Calculated properties

Crystal	System	Functional	Remark	Final-state (screening) part of the Hf 4f shift (relative to the same atom without the defect) [eV]
amorphous HfO2 on amorphous SiO2	Hf atom (bonded to 1 H at 1.96 Å and 6 O at 2.00 to 2.42 Å; bonded to the added H; 0.4 Å into the amorphous HfO2 from the interface) at interstitial H (charge -1; 0.9 Å into the amorphous SiO2 from the interface) in a stack	PBEsol ΔSCF on HSE06 geometries	atoms' shifts narrowly missed their lab check; one small model of the interface; the frozen core made Hf's shifts 21% too large in test molecules	-0.14